Calculated properties

| Crystal | Space group | Case | Theory | Remark | Result |
|---|---|---|---|---|---|
| cubic RuTi | Pm-3m, cubic | diffusion of interstitial Cl, under 1 bar each of HCl and H2, as if the solution stayed dilute and no compound formed | r²SCAN+rVV10 + harmonic transition-state theory on rescaled r²SCAN geometries and vibrations | not checked against measurements | log10 permeability in atoms/(m·s) at 100 °C -81.0; log10 permeability in atoms/(m·s) at 400 °C -37.3; log10 permeability in atoms/(m·s) at 800 °C -16.9 |
| otherwise clean GaAs(111)A-(2×2) | - | reaction H2(g) + CH3* → H* + CH4(g) (exchange with a surface group; the molecule's H atom bonds to the surface group's C atom, and the rest of the molecule stays on the surface) at a surface Ga atom, a neighbouring As bears H, 1.66 nm² cell | rev-vdW-DF2//r²SCAN+rVV10 | not checked against measurements | E_ads before reaction (negative = bound) -0.05 eV; reaction energy from separated reactants to separated products -0.30 eV; reaction energy ΔE, separated reactants → adsorbed products (before desorption) -0.42 eV; desorption energy E_des (gaseous product) 0.12 eV |
| amorphous Ga-Zn oxide (Ga:Zn = 5:1) | - | O atom (bonded to 3 Ga; 3.82 Å from the defect) at interstitial H (charge -1; as H on metal; nearest metals Ga at 1.7 Å, Ga at 1.8 Å, Ga at 2.8 Å, Ga at 3.0 Å and Ga at 3.6 Å) | HSE06 on r²SCAN geometries | such values missed their lab check; a learned potential made the glass; usually not the lowest form at this charge; includes a lasting rearrangement of the glass | C_Q (e²qQ/h) of ¹⁷O 5.22 MHz |
| wurtzite AlN | - | complex formed by Zn replacing Al and Zr replacing Al (Zn_Al–Zr_Al), charge +1, spin 1/2, about Cs symmetry, nucleus: Zn with 4 N at 1.96 to 2.18 Å, part of the defect, 2.18 Å from the atom with the most spin | hybrid DFT (HSE06) | - | ⁶⁷Zn quadrupolar coupling constant C_Q 48.8 MHz; nuclear quadrupole coupling asymmetry η 0.25; spin density integrated over the atom's Voronoi cell 0.050 electrons; s-orbital spin population in the atom's PAW sphere -0.012 electrons; local p-channel spin population (PAW-sphere projection) 0.021 electrons; d contribution to the site's PAW-sphere spin magnetisation 0.043 electrons |
| amorphous InGaZnO_x (In/Ga/Zn molar ratio 4/1/1) | - | Zn atom (bonded to 5 O; to 4 O without the defect; 3.35 Å from the defect) at interstitial H (charge -1; as a hydroxyl; nearest metals Zn at 2.4 Å, In at 2.7 Å, In at 3.1 Å, Ga at 3.1 Å and Ga at 3.2 Å) | DFT (r2SCAN) | not checked against measurements; a learned potential made the glass; it may ionize in a larger cell; metals trap two of the electrons, and in HSE06 such forms are almost never as stable as charge +1; includes a lasting rearrangement of the glass; without the cell's charged background, about 0.2 eV higher per unit of positive charge; with the core hole its sign may differ | initial-state ΔBE(Zn 1s) vs. the Zn mean in the defect-free film 0.41 eV; initial-state contribution to the Zn 1s binding energy shift, referenced to the same atom with no defect present 0.12 eV |
| low-cristobalite SiO2(101) (single-silanol coverage: 4.9 nm⁻²) | - | band of the O-H stretch of hydrogen-bonded OH bonded to Ge (one mode per cell) at the reacting site after the step Ge-O-H* + HfCl4 → Ge-O-HfCl3* + HCl (earlier: GeCl4 binds at O-H and loses Cl as HCl, then H2O replaces the grafted group's Cl with OH, releasing HCl (three times)), 1.6 nm² cell | DFT (PBEsol) | such values missed their lab check in r2SCAN+rVV10; the product may have lower forms | harmonic vibrational frequency 2961 cm-1 |
| amorphous InGaZnO_x (In/Ga/Zn molar ratio 1/3/2) | - | 12 In atoms, defect-free, quenched sample 8 | r²SCAN with semicore states | such values missed their lab check, which had only other elements; a learned potential made the glass | average absolute nuclear quadrupole coupling constant C_Q of ¹¹⁵In across all sites 226 MHz; ⟨abs(C_Q)⟩ of ¹¹⁵In over the 4 sites with 5 In–O bonds each 251 MHz; ⟨abs(C_Q)⟩ of ¹¹⁵In over the 8 sites with 6 In–O bonds each 213 MHz |
| Al(NiPr2)⁺ formation from gas-phase AlH(NiPr2) (e⁻ + AlH(NiPr2) → Al(NiPr2)⁺ + H + 2e⁻) | - | - | CCSD(T)//ωB97X-D3(BJ) | not checked against measurements | 0 K thermochemical threshold energy 9.25 eV |
| PdSi | Pnma | free-standing 0.84 nm thick (100) film, 12 atomic layers, both faces Si-terminated and cut 0.97 Å above the next Pd layer, 300 K, current along [001] | RPBE on rescaled r²SCAN geometries | not checked against measurements | width-normalized ballistic conductance 2.35 G₀/nm; Sharvin conductance per unit area 0.214 ×10¹⁵ S/m²; ratio of ballistic conductance per cross-sectional area to that of the bulk 0.485; ratio of electrical conductivity to that of the bulk for a common constant relaxation time 0.259 |
| reaction H2* → 2 H* on Al/Cu-terminated η2-CuAl(001) (axes b < c < a) | - | - | harmonic transition-state theory on optB88-vdW//rev-vdW-DF2 | the same calculation in rev-vdW-DF2 missed its lab check on barriers | base-10 logarithm of the forward reaction rate constant in s⁻¹ at 200 °C 6.5; base-10 logarithm of the forward reaction rate constant in s⁻¹ at 300 °C 7.1; base-10 logarithm of the forward reaction rate constant in s⁻¹ at 400 °C 7.5; base-10 logarithm of the per-site reverse rate constant in s⁻¹ at 300 °C and unit coverages 5.4; reactive sticking coefficient at 300 °C (log10) -4.8 |
| H-modified Mo(110) (10.7 H nm⁻² added to the bare surface) | - | recoil ejection of H from the surface, kick along the outward normal to the H atom, which has 3 H-Mo bonds to the surface and is outermost, 0.84 nm² cell at 0 K | DFT (r2SCAN) | - | mean length of its H-Mo bonds to the surface before the kick 1.99 Å; net atomic charge from Bader analysis of the H atom about to be kicked -0.42 e; average QTAIM charge of the Mo atoms directly bonded to it before the impulse 0.27 e |
| clean (10-10) facet of GaN | - | ordered monolayer of the thiol C7H8S (R-SH → RS* + H*, R = benzyl, H* on a surface anion), 3.04 molecules per nm², 1 per cell | optB88-vdW on rev-vdW-DF2 geometries | this kind of calculation missed its lab check; such changes were mostly too negative | ΔΦ (vacuum level shift, no band bending) -1.12 eV |
| amorphous In-Ga oxide (In:Ga = 1:5) | - | Ga atom (bonded to 4 O; 3.26 Å from the defect) at interstitial H (charge -1; as H on metal; nearest metals Ga at 1.5 Å, Ga at 3.0 Å, Ga at 3.0 Å, Ga at 3.2 Å and Ga at 3.3 Å) | LAK on r²SCAN geometries | such values missed their lab check; a learned potential made the glass; usually not the lowest form at this charge | ⁷¹Ga C_Q -12.5 MHz |
| amorphous GaF3 | - | reaction Ga* + 3 F* + 2 H(Me2amd)(g) → Ga vacancy + GaF(Me2amd)2(g) + 2 HF(g) (Me2amd = N,N'-dimethylacetamidinate) at a top Ga atom (originally bonded to 5 F), 1.39 nm² cell | ωB97M-V//r²SCAN+rVV10 | r2SCAN+rVV10 missed its lab check on which materials etch; one site of one small amorphous model | overall reaction energy per removed atom 2.53 eV |
| rutile GeO2 | P42/mnm | Cr on Ge's site, charge +1, spin 1/2, about D2h symmetry, nucleus: O with 3 Ge at 1.88 to 1.90 Å, 3.44 Å from the atom with the most spin, mean of 4 alike | PBEsol on HSE06 geometries | - | a_iso(¹⁷O) -3.90 MHz; axial component of the ¹⁷O hyperfine tensor, (A∥ − A_iso)/2 -1.09 MHz; nuclear quadrupole coupling constant of ¹⁷O 7.83 MHz; spin density integrated over the atom's Voronoi cell 0.004 electrons |
| tetragonal SrTiO3 | - | Mo replacing Ti (Mo_Ti), charge 0, spin 1, about C4h symmetry, nucleus: Mo with 6 O at 1.96 to 2.02 Å, part of the defect and with the most spin | r²SCAN on HSE06 geometries | some of the distortion may be the host's own | spin density integrated over the atom's Voronoi cell 1.127 electrons |
| cubic TaC | Fm-3m, cubic | I interstitial defect (I_i), most stable site, I takes a site of C and pushes that atom out, I next to 6 Ta and 12 C, host C displaced off the lattice sites, I taken from I2 gas | r²SCAN+rVV10 on rescaled r²SCAN geometries | not checked against measurements; the small cell strains the interstitial, raising its energy | heat of solution without zero-point correction 14.06 eV; energy of solution corrected for zero-point vibrations using r2SCAN frequencies 14.09 eV |
| amorphous InGaZnO_x (In/Ga/Zn molar ratio 2/1/3) | - | Zn atom (bonded to 4 O; 3.69 Å from the defect) at an O vacancy holding one H (charge +1; as H on metal; the missing O was bonded to 2 In and 2 Zn; nearest metals Zn at 2.0 Å, In at 2.3 Å, In at 2.3 Å, Zn at 3.0 Å and Zn at 3.1 Å) | DFT (r2SCAN) | not checked against measurements; a learned potential made the glass; without the cell's charged background, about 0.2 eV higher per unit of positive charge; with the core hole its sign may differ | initial-state ΔBE(Zn 1s) vs. the Zn mean in the defect-free film 0.26 eV; initial-state contribution to the Zn 1s binding energy shift, referenced to the same atom with no defect present 0.04 eV |
| gas-phase proton-transfer reaction RhF6 + HCl → RhClF5 + HF | - | - | PW6B95-D3(BJ)//ωB97X-D3(BJ) | the same calculation in ωB97M-V missed its lab check on activation energies; DFT didn't confirm the whole path | quartet-path TS enthalpy at 298 K, elementary step 2 of 2, from separated reactants -20.4 kJ mol⁻¹ |
| Si(OH)3–CH3 + H3O⁺(aq) (Si–C acid hydrolysis, low-k OSG cluster model) | - | no further explicit waters, etchant at 1 mol/L, direct path with no adduct | PBE0-D3(BJ)/SMD//B3LYP-D4 | this method missed its lab check; the change with temperature is unreliable; a structure keeps a stray imaginary mode; with so few waters the barrier may be far off | log10 k (Eyring, per bond, k in s⁻¹, 80 °C, 1 M etchant) -5.8; log10 k (Eyring, per bond, k in s⁻¹, 160 °C, 1 M etchant) -2.4 |
| HfO2/SiO2 dielectric stack on the (001) surface of Si0.75Ge0.25 constrained in plane to the Si lattice constant | - | Si atom (bonded to 1 H at 1.48 Å, 2 Si at 2.32 to 2.33 Å and 1 Ge at 2.38 Å; bonded to the added H; 1.6 Å into the Si0.75Ge0.25 from the Si0.75Ge0.25/SiO2 interface at the channel's upper face) at a Si vacancy with added 2 H (charge -1; spin moment 1 μB; 2.5 Å into the Si0.75Ge0.25 from the Si0.75Ge0.25/SiO2 interface at the channel's upper face) in a stack | PBEsol ΔSCF on HSE06 geometries | atoms' shifts narrowly missed their lab check; one small model of the interface; the alloy is an ordered stand-in; the mean of any spin-split line; the frozen core made Si's shifts 12% too large in test molecules | Si 2p binding energy shift with respect to the same atom without the defect -0.30 eV |
| oxidative addition PtCl2(CO)(g) + HF(g) → PtHCl2F(CO)(g) | - | - | ωB97M-V//ωB97X-D3(BJ) | this method missed its lab check on activation energies | ΔH‡ (298 K, singlet path, vs. separated reactants) 112.8 kJ mol⁻¹ |
| bromine-doped γ-InSe, R3m, with Br substituting for 2% of the Se atoms (3.4×10²⁰ /cm³) | - | bulk layered crystal, periodic array of neutral dopants, site beside 3 In (in its layer's upper half, along z), at the undoped r2SCAN+rVV10 lattice, site symmetry 3m, no spin-orbit coupling | r²SCAN on r²SCAN+rVV10 geometries | not checked against measurements; another form is close in energy, and other methods may prefer it | band velocity at the Fermi surface normalized to the undoped band's (corrected for the dopant array's band folding) 0.95; spectral weight of the unfolded band at the Fermi surface 88 %; fraction of the band's weight on bromine at the Fermi surface 2.9 %; replaced-atom character of the undoped band at the Fermi surface 0.7 % |
| wurtzite BeO | - | complex formed by F replacing O and F replacing O (F_O–F_O), in its lowest form at each charge | DD-r²SCAN | not checked against measurements | minimum eigenvalue of the elastic dipole tensor P(q = -2), electron chemical potential at the VBM (positive for a defect that expands the host) 16.5 eV; elastic dipole tensor, middle principal component, q = -2, E_F at VBM, positive if the defect expands the lattice 18.5 eV; largest principal value of the elastic dipole tensor in charge state -2 with the Fermi level at the VBM (positive for lattice expansion) 44.4 eV |
| zinc-blende Si0.5Ge0.5 | - | complex formed by Sb replacing Si and an O interstitial defect (Sb_Si–O_i), an ordered alloy, charge -1, Cs symmetry, local vibrational mode: the 2nd highest of 8 | PBEsol at r²SCAN's lattice | - | harmonic frequency calculated in the 64-atom host supercell with one k-point 529 cm-1 |
| 4H-SiC | P63mc | C on Si's site next to interstitial C, 4H polytype, charge +1, spin 1/2, on the quasi-cubic site of Si, about Cs symmetry | r²SCAN on HSE06 geometries | - | summed spin population Σρ(C) 0.81 electrons; summed spin population Σρ(Si) 0.19 electrons |
| amorphous Si2N2O surface with NH2, OH and NH densities of 1.7, 3.4 and 3.4 nm⁻², respectively | - | O atom (bonded to C, and to Si of the surface; accepting an H bond from O) of intact adsorbed butanal, coverage 0.85 per nm² | r²SCAN+rVV10 | one small patch, and a learned potential made the glass; the surface is metastable, as it has a lower form | bonded O–C distance 1.42 Å; O–Si(surf) bond length 1.70 Å; H···A contact length of the accepted hydrogen bond (D = O) 1.94 Å; height z (z = 0 at the top heavy atom of the adsorbate-free surface) -0.4 Å |
| amorphous InGaZnO_x (In/Ga/Zn molar ratio 3/2/1) | - | O atom (bonded to 1 In, 1 Ga and 2 Zn; to 1 Ga and 2 Zn without the defect; 2.80 Å from the defect) at an O vacancy with two H 2.1 and 4.1 Å away (charge +2; as one H on metal and a hydroxyl; the missing O was bonded to 1 In and 2 Ga; the metals nearest to the vacant site are Ga at 2.4 Å, In at 2.5 Å, Ga at 2.6 Å, In at 3.2 Å and In at 3.3 Å) | DFT (r2SCAN) | such values missed their lab check; a learned potential made the glass | C_Q (e²qQ/h) of ¹⁷O -1.38 MHz; asymmetry parameter of the nuclear quadrupole interaction 0.31 |
| the aqueous cleavage of the V-O bond of VO(OH)2-OVO(OH)2 (a cluster model of V2O5) by HF with H3O⁺ | - | 3 further explicit waters, etchant at 1 mol/L, its parts already together, a path on which the metal first binds the new group | ωB97M-V/C-PCM//B3LYP-D4 | this method missed its lab check; includes the metal's uptake of water; the metal may hold too few waters; forms with a further bridge, which can be much lower, were left out | ΔG(separated reactants → intermediate) at 25 °C, with the bond still intact and a new ligand other than water on the metal 20.7 kJ mol⁻¹ |
| luzonite Ga3AlAs4 | P-43m | interstitial Zn, an ordered alloy | hybrid DFT (HSE06) | - | d_NN(Zn–As) at q = +2 2.49 Å |
| Ni2Al3 | P-3m1 | Os migration by the vacancy mechanism, on Al's site, paired with a vacancy of Al | optB86b-vdW on r²SCAN geometries | not checked against measurements; the host rearranges differently round the pair and the lone vacancy; in the lowest pair an atom of Ni has filled the Al vacancy and left its own site empty | vacancy–solute binding energy, positive for attraction 0.32 eV |
| SiO2 on Si(001) (model 4) | - | added F atom (bonded to 1 Si at 1.57 Å; 4.2 Å into the amorphous SiO2 from the interface) at a Si dangling bond (backed by three O) with added F (charge 0; 4.0 Å into the amorphous SiO2 from the interface) in a stack | hybrid DFT (HSE06) | one small model of the interface | F IAO charge (ground state) -0.53 e |